Relaxed structures from a DFT study of these cases:
- an O vacancy with 2 N in place of 2 O beside it near the interface of amorphous Al2O3 on amorphous InGa3Zn2O8
- an O vacancy near the interface of amorphous Al2O3 on amorphous InGa3Zn2O8

They can include metastable forms and reference structures, such as a clean host or a free molecule. Learned potentials proposed many of the starting structures, and made any amorphous part.

A periodic cell (Al52Ga30In10N2O155Zn20, charge +5, net moment 1 μB), relaxed in r2SCAN:
269
Lattice="11 0 0 0 11 0 0 0 25.3497" pbc="T T T"
Ga 8.385 3.877 0.221
O 7.892 9.407 0.217
O 0.308 9.936 0.298
In 2.539 3.911 0.423
Zn 7.499 0.332 0.675
Zn 3.654 0.679 0.656
O 5.642 7.192 0.697
Ga 5.567 5.222 0.931
Ga 9.606 9.125 0.922
Ga 3.473 7.337 0.982
O 8.979 5.45 1.116
O 5.835 3.19 1.203
O 3.714 5.468 1.172
In 0.003 6.21 1.214
O 1.553 7.734 1.206
O 3.03 2.291 1.649
O 8.975 2.814 1.651
Zn 10.911 2.919 1.661
O 3.309 10.138 1.74
O 0.409 1.046 1.758
Zn 1.472 9.678 1.901
O 6.24 0.324 2.187
O 8.969 10.559 2.177
O 0.807 4.487 2.291
O 9.856 7.804 2.305
Ga 5.968 2.066 2.601
Zn 8.318 6.416 2.686
O 6.026 5.457 2.774
O 3.972 7.832 2.754
Ga 10.318 0.411 3.082
O 7.258 7.99 3.1
Zn 8.567 3.683 3.252
Ga 5.642 7.224 3.274
Ga 2.756 1.979 3.403
Ga 3.871 9.907 3.446
In 7.272 9.994 3.455
O 0.343 9.832 3.568
O 4.58 2.532 3.836
Zn 4.688 4.57 3.806
O 0.857 6.713 3.913
O 7.165 2.409 4.006
Ga 10.644 8.096 3.958
Ga 1.207 4.812 4.051
Zn 2.725 7.124 4.144
O 2.846 0.348 4.165
O 9.95 1.762 4.306
O 8.684 5.246 4.267
O 1.684 2.92 4.535
O 5.402 9.853 4.491
O 3.057 5.215 4.65
O 2.905 8.866 4.954
O 5.239 7.164 5.115
Zn 1.553 10.294 5.061
O 8.429 10.652 5.111
Ga 8.268 1.505 5.201
Ga 5.438 2.466 5.507
O 5.795 4.267 5.594
O 10.034 8.058 5.684
Zn 10.643 2.879 5.794
O 0.462 4.656 5.803
Ga 4.557 8.745 5.851
In 7.707 5.016 6.098
O 6.617 1.288 6.362
In 2.374 3.778 6.434
Zn 4.661 5.84 6.355
O 8.709 2.877 6.472
Zn 10.668 6.284 6.491
O 3.953 2.303 6.667
O 0.511 10.289 6.654
In 8.981 9.541 6.781
O 4.287 10.331 7.035
O 6.949 9.179 7.313
Ga 6.067 10.767 7.258
O 0.807 2.379 7.416
O 9.064 5.806 7.42
Zn 1.614 0.586 7.489
O 1.219 6.979 7.494
O 6.237 5.883 7.633
O 4.127 7.775 7.556
Ga 0.715 8.684 7.645
O 3.556 4.942 7.715
In 7.825 2.138 8.295
O 8.779 0.268 8.431
Ga 4.259 1.83 8.397
O 10.037 8.801 8.48
Ga 3.661 9.315 8.496
Zn 2.699 6.457 8.673
In 6.106 7.669 8.701
O 5.864 0.915 8.79
O 1.899 9.483 8.814
Ga 5.349 4.718 8.867
O 2.729 1.056 9.007
Zn 8.745 4.939 9.041
O 7.049 3.872 9.107
Ga 0.307 2.592 9.184
O 9.553 3.095 9.51
O 4.475 3.192 9.623
O 5.026 9.216 9.706
O 1.459 3.893 9.852
O 4.692 6.16 9.904
Ga 9.402 7.858 9.889
O 7.64 7.498 10.058
Ga 9.447 10.937 10.099
Zn 1.681 10.872 10.205
O 0.068 0.982 10.315
O 9.777 6.097 10.44
Zn 5.38 10.899 10.365
O 1.843 6.873 10.561
Ga 3.015 3.32 10.684
O 9.758 9.39 11.083
O 8.057 0.864 11.19
In 0.575 5.349 11.197
O 2.723 9.82 11.352
Zn 7.912 6.147 11.524
In 9.155 2.67 11.567
Ga 4.437 6.177 11.725
Ga 2.084 8.203 11.824
O 2.589 1.952 11.877
O 3.507 4.551 12.039
O 5.219 0.572 12.107
O 10.981 3.465 12.156
O 8.016 4.264 12.245
O 6.136 6.561 12.326
Zn 3.387 0.146 12.573
Ga 6.945 0.439 12.604
Ga 0.845 1.589 12.674
O 3.534 7.462 12.759
Ga 9.856 8.97 12.918
O 8.578 7.631 12.978
O 10.01 1.231 13.12
O 0.599 8.281 13.063
O 0.416 5.66 13.321
Ga 6.804 7.912 13.365
O 1.651 0.083 13.521
Zn 3.11 3.394 13.482
O 7.067 9.917 13.621
Al 0.146 4.069 13.984
Al 8.007 4.256 13.956
N 6.767 2.407 14.086
O 1.334 2.732 14.073
Al 0.59 7.043 14.366
Al 3.76 7.556 14.534
O 9.709 9.898 14.573
N 5.828 2.232 14.749
O 9.507 3.736 14.652
O 7.489 5.696 14.772
Ga 9.867 0.786 14.901
O 5.735 7.706 14.859
O 4.21 5.817 14.986
O 3.448 9.373 14.951
Al 2.057 10.554 15.134
O 2.12 6.955 15.168
Al 7.486 9.997 15.356
O 3.293 3.523 15.451
O 10.269 7.287 15.538
Al 5.849 5.972 15.596
O 0.917 4.425 15.726
Al 2.609 5.302 15.769
O 8.261 0.477 15.89
Al 1.559 2.606 15.896
O 2.438 1.055 15.999
Al 8.607 6.639 16
O 10.742 1.928 16.102
O 8.195 8.512 16.121
O 0.794 9.745 16.081
Al 10.149 8.982 16.177
Al 4.748 3.069 16.3
O 5.99 9.869 16.322
Al 9.754 3.496 16.5
O 5.858 4.378 16.535
Al 4.282 9.535 16.521
O 9.015 5.134 16.88
O 8.04 2.843 16.99
O 6.941 6.542 17.06
Al 6.413 8.271 17.069
O 4.512 7.865 17.15
Al 7.391 4.439 17.445
O 2.859 5.44 17.521
O 3.118 10.27 17.518
Al 8.027 1.18 17.559
O 4.521 2.021 17.611
O 1.741 2.736 17.762
Al 1.406 9.688 17.803
Al 2.873 1.084 17.901
O 10.386 9.127 18.084
O 10.302 3.44 18.216
Al 3.202 7.106 18.157
O 1.666 7.992 18.164
O 6.645 0.541 18.385
O 9.527 0.796 18.427
Al 1.598 4.462 18.411
O 1.132 0.311 18.517
Al 0.062 1.855 18.515
O 0.355 5.697 18.502
O 7.059 8.566 18.65
O 9.252 6.877 18.945
Al 0.029 7.416 18.918
Al 9.697 5.047 18.954
O 7.653 4.904 19.108
Al 7.511 6.873 19.114
Al 5.328 1.564 19.226
Al 9.631 10.272 19.36
O 3.586 0.99 19.612
O 4.825 9.395 19.632
Al 6.526 10.04 19.663
O 3.674 6.82 19.795
O 6.159 2.944 20.107
O 2.135 4.313 20.109
O 0.66 1.969 20.204
O 6.146 6.503 20.174
O 8.188 10.246 20.301
Al 1.165 0.222 20.465
O 2.258 9.795 20.528
Al 6.276 4.729 20.59
O 0.399 7.498 20.634
O 5.841 0.511 20.682
O 9.967 4.776 20.674
Al 5.059 7.901 20.657
O 10.661 10.337 20.74
Al 3.931 10.527 20.68
Al 3.149 5.574 20.913
Al 1.48 3.075 21.255
O 4.555 4.625 21.415
O 6.45 8.822 21.426
Al 6.751 1.851 21.512
Al 1.889 8.22 21.547
Al 0.23 5.864 21.591
O 8.428 2.401 21.947
O 3.75 8.278 21.884
O 7.355 4.916 22.043
O 1.981 6.322 21.98
Al 7.831 9.697 21.957
Al 9.034 4.25 22.139
O 1.171 0.475 22.245
O 2.847 2.485 22.249
O 0.58 4.039 22.388
O 4.051 10.973 22.483
Al 10.803 10.243 22.592
Al 4.283 3.416 22.686
O 9.291 9.099 22.732
O 9.933 6.058 22.788
O 7.276 0.191 22.876
O 5.778 2.496 22.852
O 0.984 8.892 23.032
Al 2.63 0.868 23.055
O 5.153 6.459 23.346
Al 8.65 1.496 23.489
Al 6.711 5.796 23.452
Al 4.324 7.953 23.498
Al 5.528 10.851 23.507
Al 9.384 7.505 23.56
O 10.118 0.54 23.867
O 9.382 3.728 23.929
O 7.705 7.159 24.019
Al 0.145 4.004 24.069
O 5.536 9.172 24.087
O 4.155 3.515 24.439
O 3.001 8.051 24.646
O 2.203 0.569 24.697
Al 5.812 2.627 24.77
O 6.725 4.6 24.818
Al 1.173 8.43 24.787
O 5.255 0.88 24.912
O 7.643 1.976 24.885
O 1.019 5.213 24.982
O 10.395 7.741 24.993
O 0.621 2.639 25.088
Al 6.692 8.221 25.058
Al 0.504 0.79 25.236

A periodic cell (Al52Ga30In10N2O155Zn20, charge +5, net moment 1 μB), relaxed in r2SCAN:
269
Lattice="11 0 0 0 11 0 0 0 25.3497" pbc="T T T"
Ga 8.363 3.893 0.215
O 7.854 9.414 0.225
O 0.279 9.94 0.285
In 2.513 3.914 0.42
Zn 7.446 0.339 0.667
Zn 3.638 0.681 0.656
O 5.603 7.204 0.709
Ga 5.535 5.227 0.941
Ga 9.574 9.132 0.921
Ga 3.449 7.344 0.98
O 8.956 5.456 1.137
O 5.803 3.193 1.205
O 3.681 5.474 1.172
In 10.978 6.211 1.209
O 1.523 7.738 1.204
O 2.993 2.289 1.648
O 8.967 2.817 1.63
Zn 10.898 2.927 1.637
O 3.284 10.135 1.736
O 0.378 1.05 1.753
Zn 1.442 9.687 1.889
O 6.217 0.332 2.204
O 8.942 10.561 2.189
O 0.798 4.486 2.289
O 9.83 7.812 2.302
Ga 5.964 2.082 2.612
Zn 8.294 6.418 2.706
O 5.979 5.459 2.79
O 3.933 7.825 2.768
Ga 10.285 0.429 3.086
O 7.228 7.983 3.123
Zn 8.584 3.679 3.242
Ga 5.607 7.225 3.296
Ga 2.728 1.972 3.402
Ga 3.842 9.893 3.443
In 7.249 9.991 3.466
O 0.32 9.843 3.563
O 4.551 2.526 3.833
Zn 4.649 4.568 3.826
O 0.806 6.691 3.922
O 7.172 2.443 3.989
Ga 10.62 8.106 3.951
Ga 1.177 4.783 4.064
Zn 2.671 7.112 4.144
O 2.831 0.34 4.17
O 9.915 1.768 4.331
O 8.66 5.234 4.279
O 5.369 9.817 4.491
O 1.674 2.911 4.554
O 3.02 5.213 4.695
O 2.858 8.851 4.965
O 5.202 7.143 5.141
Zn 1.524 10.297 5.059
O 8.4 10.655 5.133
Ga 8.208 1.507 5.213
Ga 5.338 2.441 5.526
O 5.726 4.234 5.617
O 10.013 8.082 5.679
Zn 10.591 2.856 5.849
O 0.419 4.627 5.816
Ga 4.503 8.718 5.854
In 7.655 4.952 6.091
O 6.532 1.256 6.291
Zn 4.608 5.819 6.388
Zn 10.589 6.277 6.438
O 8.653 2.826 6.538
In 2.321 3.788 6.487
O 3.874 2.289 6.706
O 0.498 10.302 6.668
In 8.986 9.571 6.806
O 4.269 10.269 7.045
Ga 6.043 10.754 7.22
O 6.96 9.189 7.321
O 9.024 5.737 7.381
O 1.162 6.97 7.405
Zn 1.604 0.604 7.478
O 0.764 2.374 7.482
O 6.205 5.832 7.627
O 4.091 7.709 7.601
Ga 0.663 8.672 7.624
O 3.522 4.947 7.806
Ga 4.246 1.787 8.42
In 7.865 2.145 8.428
O 10.004 8.781 8.477
Ga 3.641 9.273 8.525
O 8.821 0.293 8.562
Zn 2.563 6.463 8.608
In 6.139 7.652 8.646
O 5.883 0.901 8.766
O 1.871 9.358 8.839
Ga 5.39 4.672 8.894
O 2.752 0.933 8.992
Zn 8.903 4.935 9.063
O 7.117 3.907 9.233
Ga 0.307 2.562 9.277
O 4.5 3.155 9.629
O 9.577 3.077 9.663
O 5.046 9.151 9.683
O 1.51 3.861 9.841
Ga 9.414 7.852 9.931
O 7.657 7.43 10.034
O 5.182 6.018 10.165
O 10.034 6.151 10.196
Zn 1.659 10.778 10.184
Ga 9.436 0.023 10.269
Zn 5.45 10.831 10.325
O 0.141 0.975 10.452
O 2.063 6.763 10.627
Ga 3.053 3.331 10.709
Zn 7.258 5.869 11.105
O 9.738 9.386 11.132
In 0.621 5.344 11.165
O 8.066 0.934 11.314
O 2.747 9.769 11.32
In 9.114 2.814 11.809
O 2.679 1.932 11.877
Ga 4.463 6.145 11.873
Ga 2.179 8.162 11.87
O 5.245 0.381 12.079
O 3.482 4.547 12.091
O 0.104 3.539 12.173
O 8.314 4.655 12.209
Zn 3.418 0.072 12.555
Ga 0.891 1.576 12.61
O 6.147 6.468 12.591
Ga 6.944 0.315 12.68
O 3.63 7.503 12.823
Ga 9.968 8.9 12.923
O 8.835 7.413 13.013
O 10.052 1.309 13.105
O 0.707 8.205 13.097
O 10.925 5.741 13.443
O 1.661 0.058 13.476
Zn 3.207 3.248 13.478
Al 8.991 5.5 13.628
Ga 7.064 7.719 13.558
O 7.23 9.744 13.625
Al 0.236 4.047 14.017
N 6.709 1.821 14.117
O 1.392 2.681 14.051
Al 0.606 7.036 14.487
O 9.848 9.881 14.514
O 9.558 3.938 14.591
Al 3.862 7.584 14.609
N 5.726 1.876 14.74
O 7.785 6.073 14.843
Ga 9.904 0.762 14.851
O 4.352 5.843 14.991
O 5.841 7.746 15
O 3.454 9.407 14.963
O 2.204 6.89 15.106
Al 2.058 10.579 15.107
O 3.417 3.493 15.41
Al 7.47 9.967 15.383
Al 6.046 5.921 15.509
O 1.099 4.461 15.623
Al 2.779 5.268 15.731
O 10.369 7.329 15.735
O 8.351 0.391 15.897
Al 1.613 2.618 15.869
O 2.471 1.062 15.986
O 10.745 1.96 16.011
O 0.818 9.814 16.111
Al 4.886 2.96 16.194
O 8.266 8.587 16.201
Al 10.171 9.066 16.192
O 5.968 9.925 16.314
Al 9.653 3.438 16.381
O 5.987 4.304 16.363
Al 8.719 6.745 16.429
Al 4.261 9.625 16.535
O 8.97 5.036 16.907
O 8.024 2.745 16.984
Al 6.306 8.247 16.986
O 6.888 6.531 17.123
O 4.438 7.933 17.112
Al 7.379 4.324 17.444
Al 8.043 1.106 17.55
O 2.896 5.451 17.5
O 4.555 2.052 17.603
O 3.128 10.328 17.575
O 1.76 2.76 17.729
Al 1.426 9.733 17.834
Al 2.886 1.14 17.904
O 10.303 3.418 18.12
Al 3.194 7.123 18.125
O 1.667 8.01 18.116
O 10.424 9.174 18.11
O 6.64 0.525 18.379
O 9.533 0.79 18.441
Al 1.618 4.484 18.364
O 0.347 5.703 18.448
O 1.133 0.358 18.527
Al 0.052 1.869 18.503
O 9.174 6.901 18.51
O 6.947 8.558 18.595
Al 9.683 5.015 18.813
Al 0.024 7.439 18.8
Al 7.408 6.848 18.991
O 7.604 4.896 19.086
Al 5.335 1.581 19.218
Al 9.632 10.272 19.374
O 3.586 1.044 19.62
O 4.79 9.42 19.647
Al 6.499 10.038 19.619
O 3.657 6.843 19.768
O 6.142 2.963 20.107
O 2.111 4.332 20.08
O 0.626 2.006 20.199
O 6.13 6.519 20.169
O 8.165 10.171 20.266
Al 1.133 0.263 20.473
O 0.298 7.545 20.54
O 2.223 9.825 20.505
Al 6.26 4.75 20.584
O 9.881 4.885 20.571
O 5.85 0.525 20.671
Al 5.033 7.919 20.653
Al 3.905 10.566 20.669
O 10.629 10.386 20.766
Al 3.116 5.6 20.88
Al 1.438 3.12 21.24
O 4.52 4.654 21.408
Al 6.733 1.878 21.508
Al 0.143 5.931 21.494
Al 1.838 8.247 21.507
O 6.399 8.825 21.46
O 8.415 2.421 21.945
O 1.893 6.351 21.892
O 3.698 8.27 21.875
Al 7.796 9.697 21.942
O 7.332 4.925 22.042
Al 9.037 4.294 22.111
O 1.154 0.497 22.251
O 2.79 2.543 22.267
O 0.438 4.05 22.326
O 4.024 0.008 22.47
Al 10.774 10.265 22.599
Al 4.256 3.446 22.682
O 9.879 6.101 22.726
O 9.256 9.119 22.735
O 5.747 2.514 22.845
O 7.257 0.2 22.867
O 0.944 8.895 23.01
Al 2.607 0.906 23.059
O 5.124 6.469 23.359
Al 8.616 1.496 23.478
Al 6.684 5.803 23.451
Al 4.288 7.962 23.487
Al 5.504 10.859 23.493
Al 9.345 7.523 23.552
O 10.091 0.554 23.867
O 9.348 3.789 23.931
Al 0.113 4.015 24.044
O 7.673 7.167 24.029
O 5.492 9.184 24.092
O 4.131 3.523 24.438
O 2.964 8.05 24.638
O 2.183 0.579 24.698
Al 5.788 2.639 24.767
O 6.694 4.612 24.826
Al 1.141 8.429 24.772
O 5.24 0.885 24.908
O 7.618 1.988 24.877
O 0.995 5.216 24.962
O 10.366 7.74 24.983
O 0.598 2.647 25.062
Al 6.651 8.229 25.058
Al 0.479 0.798 25.229

A periodic cell (Al52Ga30In10N2O155Zn20, charge +6), relaxed in r2SCAN:
269
Lattice="11 0 0 0 11 0 0 0 25.3497" pbc="T T T"
Ga 8.307 3.933 0.209
O 7.855 9.47 0.201
O 0.277 9.97 0.288
In 2.5 3.923 0.4
O 5.483 7.192 0.395
Zn 7.358 0.373 0.579
Zn 3.656 0.699 0.652
Ga 5.519 5.279 0.889
Ga 3.431 7.348 0.946
Ga 9.565 9.181 0.926
O 8.89 5.527 1.033
O 5.874 3.284 1.183
O 3.662 5.476 1.163
In 10.941 6.244 1.185
O 1.518 7.759 1.19
O 3.015 2.316 1.629
O 8.953 2.893 1.646
Zn 10.88 2.963 1.66
O 3.261 10.178 1.745
O 0.379 1.091 1.775
Zn 1.428 9.695 1.904
O 6.217 0.396 2.166
O 8.963 10.591 2.184
O 0.743 4.553 2.287
O 9.816 7.835 2.292
Ga 5.97 2.138 2.579
Zn 8.241 6.454 2.634
O 5.973 5.562 2.72
O 3.949 7.838 2.713
O 7.173 8.064 2.906
Ga 10.285 0.459 3.108
Zn 8.559 3.711 3.271
Ga 5.605 7.301 3.332
Ga 2.724 2.002 3.385
Ga 3.83 9.967 3.448
In 7.256 10.049 3.414
O 0.312 9.866 3.59
Zn 4.631 4.619 3.731
O 4.551 2.577 3.782
O 7.139 2.459 4.018
Ga 1.171 4.855 4.046
O 0.796 6.758 3.966
Ga 10.575 8.138 3.954
Zn 2.663 7.182 4.08
O 2.789 0.384 4.19
O 8.624 5.312 4.228
O 9.896 1.815 4.342
O 5.39 9.841 4.417
O 1.669 2.985 4.498
O 3.033 5.29 4.637
O 2.911 8.892 4.936
Zn 1.522 10.274 5.099
O 8.386 10.694 5.1
O 5.301 7.215 5.163
Ga 8.208 1.544 5.255
Ga 5.414 2.507 5.45
O 5.728 4.32 5.519
O 9.926 8.084 5.667
Zn 10.572 2.925 5.83
O 0.421 4.679 5.808
Ga 4.564 8.792 5.846
In 7.615 5.089 6.044
O 6.556 1.325 6.338
Zn 4.575 5.859 6.306
In 2.324 3.803 6.422
Zn 10.617 6.333 6.438
O 3.923 2.373 6.615
O 8.635 2.927 6.551
O 0.477 10.242 6.719
In 8.97 9.592 6.77
O 4.365 10.349 6.977
O 8.995 5.841 7.342
O 6.958 9.181 7.323
Ga 6.132 10.804 7.302
O 0.797 2.365 7.41
Zn 1.554 0.576 7.522
O 6.148 5.854 7.609
O 1.062 6.996 7.594
O 4.053 7.827 7.573
O 3.484 4.99 7.708
Ga 0.627 8.706 7.826
Ga 4.256 1.857 8.309
O 8.665 0.322 8.351
In 7.793 2.247 8.431
Ga 3.622 9.446 8.465
Zn 2.649 6.536 8.643
In 6.038 7.689 8.654
O 9.92 8.964 8.665
O 5.892 1.028 8.791
Ga 5.237 4.746 8.846
O 2.938 0.742 8.869
Zn 8.903 4.96 8.965
O 1.879 9.383 8.962
Ga 0.229 2.535 9.17
O 7.023 4.057 9.388
O 9.521 3.097 9.606
O 4.386 3.188 9.584
O 5.04 9.319 9.634
O 1.437 3.791 9.822
O 4.69 6.181 9.917
Ga 9.497 10.779 9.91
O 7.54 7.263 10.027
Ga 9.272 7.794 9.994
O 0.063 0.838 10.059
O 9.948 6.112 10.209
Zn 5.24 0.027 10.318
Zn 1.782 10.929 10.298
Ga 2.951 3.208 10.719
O 1.951 6.731 10.671
Zn 7.321 5.521 10.98
In 0.55 5.282 11.137
O 8.165 0.811 11.176
O 9.54 9.322 11.175
O 2.732 9.75 11.423
O 2.517 1.639 11.607
Ga 4.371 6.137 11.713
In 9.223 2.647 11.758
Ga 2.099 8.138 11.863
O 3.498 4.45 12.041
O 5.33 0.363 12.174
O 0.145 3.473 12.204
O 8.356 4.456 12.242
O 6.107 6.24 12.348
Ga 7.083 10.931 12.326
Zn 3.494 10.927 12.704
Ga 1.04 1.536 12.773
O 3.579 7.423 12.778
Ga 9.872 8.824 12.942
O 8.805 7.27 12.989
O 10.194 1.203 13.108
O 0.635 8.189 13.103
Ga 6.999 7.437 13.426
O 10.912 5.686 13.458
O 7.317 9.609 13.522
Al 8.978 5.37 13.636
O 1.788 0.055 13.659
Zn 3.314 3.689 13.696
Al 0.263 4.012 14.035
O 1.585 2.759 14.059
N 6.582 1.9 14.158
Al 0.577 7.007 14.473
Al 3.861 7.534 14.533
O 9.579 3.847 14.601
O 9.816 9.795 14.574
O 7.716 5.973 14.818
O 5.771 7.661 14.798
Ga 9.944 0.684 14.866
N 5.875 2.173 14.944
O 4.302 5.783 15.039
O 3.506 9.344 14.991
O 2.183 6.902 15.103
Al 7.571 9.864 15.284
Al 2.133 10.539 15.291
O 3.387 3.532 15.597
Al 6.003 5.973 15.611
O 1.084 4.466 15.662
O 8.306 0.381 15.811
O 10.372 7.271 15.755
Al 1.645 2.619 15.931
Al 2.702 5.345 15.857
O 10.796 1.929 15.98
O 2.52 1.077 16.091
O 0.845 9.768 16.211
O 8.305 8.554 16.265
Al 10.226 9 16.268
O 6.053 9.833 16.255
Al 9.642 3.366 16.379
Al 8.733 6.688 16.439
Al 4.754 3.141 16.548
O 5.95 4.369 16.549
Al 4.345 9.515 16.549
O 7.977 2.66 16.943
O 8.95 4.969 16.878
O 6.94 6.591 17.133
O 4.595 7.88 17.216
Al 6.474 8.328 17.164
Al 7.997 1.009 17.528
Al 7.425 4.229 17.499
O 3.163 10.244 17.541
O 2.981 5.448 17.608
O 4.511 2.041 17.787
O 1.74 2.775 17.792
Al 2.89 1.052 17.981
Al 1.478 9.644 17.988
O 10.195 3.324 18.134
O 1.74 7.899 18.149
O 10.486 9.086 18.191
Al 3.331 7.128 18.275
O 6.602 0.442 18.393
O 9.536 0.689 18.361
O 1.159 0.351 18.514
Al 0.035 1.83 18.508
Al 1.708 4.466 18.46
O 0.379 5.598 18.46
O 9.235 6.812 18.506
O 7.136 8.557 18.737
Al 9.711 4.939 18.843
Al 0.071 7.341 18.82
Al 7.492 6.8 19.04
O 7.661 4.845 19.109
Al 5.328 1.456 19.339
Al 9.63 10.224 19.392
O 3.577 0.842 19.707
O 4.847 9.283 19.724
Al 6.523 9.969 19.782
O 3.704 6.821 19.939
O 6.155 2.918 20.119
O 0.614 1.992 20.206
O 2.148 4.321 20.169
O 6.182 6.467 20.156
O 2.089 9.687 20.302
O 8.206 10.256 20.341
Al 1.151 0.246 20.439
Al 6.276 4.696 20.581
O 9.912 4.857 20.603
O 0.296 7.451 20.565
O 5.951 0.495 20.747
Al 3.79 10.264 20.757
O 10.636 10.402 20.771
Al 5.136 7.793 20.901
Al 3.148 5.566 21.006
Al 1.428 3.087 21.268
O 4.557 4.59 21.45
Al 6.814 1.853 21.524
Al 1.774 8.215 21.502
O 6.499 8.862 21.491
Al 0.172 5.878 21.56
O 8.46 2.473 21.923
O 3.619 8.572 21.87
O 7.326 4.94 22.036
O 1.929 6.372 21.979
Al 7.86 9.779 22.012
Al 9.017 4.315 22.115
O 1.237 0.419 22.206
O 2.776 2.519 22.281
O 0.487 4.068 22.358
O 4.043 0.043 22.47
Al 10.793 10.289 22.601
Al 4.27 3.354 22.666
O 5.763 2.443 22.847
O 9.87 6.071 22.769
O 5.175 6.799 22.778
O 9.298 9.146 22.775
O 7.333 0.276 22.92
O 0.928 8.892 23.003
Al 2.628 0.893 23.065
Al 6.606 5.923 23.336
Al 5.545 0 23.45
Al 8.72 1.662 23.515
Al 4.264 8.158 23.465
Al 9.339 7.532 23.555
O 10.157 0.631 23.852
O 9.354 3.711 23.923
O 7.633 7.234 23.967
Al 0.11 4.032 24.064
O 5.501 9.315 24.075
O 4.136 3.549 24.409
O 2.949 8.066 24.608
O 2.19 0.597 24.702
O 6.605 4.703 24.708
Al 5.802 2.705 24.754
Al 1.123 8.451 24.768
O 5.274 0.943 24.933
O 7.623 2.082 24.877
O 0.981 5.251 24.958
O 10.35 7.769 24.986
Al 6.648 8.315 25.01
O 0.623 2.682 25.088
Al 0.497 0.827 25.253
